crystal & symmetry & system & functional & result \\
\hline
RuPt9Pd2 intermetallic & P4/mmm & Cu-on-Pt substitution (site 1 of 4), 1 in 18 & DFT-r2SCAN & cell parameter a 3.889 angstrom; c 11.83 angstrom; doped-site bond distance d_avg, averaged over the 12 nearest neighbours 2.715 angstrom; atomic volume change ΔΩ/Ω0 -0.865 % \\
CsAgCdTe2 (cesium silver cadmium telluride) & I-4m2 & Bi-on-Te substitution, 10% Bi & DFT-r2SCAN & cell parameter a 4.622 angstrom; c 16.16 angstrom; doped-site bond distance d_avg, averaged over the 4 nearest neighbours 2.946 angstrom; atomic volume change ΔΩ/Ω0 0.391 % \\
Fe13Ge3 (iron germanide) & Pm-3m & Os-on-Fe substitution (site 2 of 4), 1 in 26 & DFT-r2SCAN & cell parameter a 5.783 angstrom; doped-site bond distance d_avg, averaged over the 8 nearest neighbours 2.509 angstrom; atomic volume change ΔΩ/Ω0 0.912 % \\
Ti2CrN3 & P-3m1 & - & DFT-r2SCAN & cell parameter a 2.992 angstrom; c 14.36 angstrom \\
Sc2HfIr2 intermetallic & P-3m1 & - & DFT-r2SCAN & cell parameter a 4.475 angstrom; c 5.680 angstrom; crystal density 11.01 g/cc; average distance from each atom to its closest neighbor 2.759 angstrom; shortest nearest-neighbor distance 2.738 angstrom \\
Ta2RuAl3 intermetallic & P63/mmc & - & DFT-r2SCAN & cell parameter a 5.116 angstrom; c 8.075 angstrom; crystal density 9.868 g/cc; average distance from each atom to its closest neighbor 2.649 angstrom; shortest nearest-neighbor distance 2.512 angstrom \\
MgCd8 & I4/mmm & - & DFT-PBEsol & cell parameter a 9.279 angstrom; c 4.351 angstrom; crystal density 8.188 g/cc; average distance from each atom to its closest neighbor 3.082 angstrom; average distance from Cd to its 12 nearest neighbors 3.088 angstrom \\
Sc5Pd4Si6 (scandium palladium silicide) & C2/m & Mg-on-Sc substitution (12-fold site), 1 in 10 & DFT-r2SCAN & cell parameter a 13.78 angstrom; cell parameter along the b axis 9.449 angstrom; c 3.990 angstrom; doped-site bond distance d_avg, averaged over the 12 nearest neighbours 2.904 angstrom; atomic volume change ΔΩ/Ω0 -0.136 % \\